First-principles data

## Li3FeN2 [Ibam], at 12 GPa
MACE-MPA-0 (machine-learned potential) results
volume: 8 Å3/atom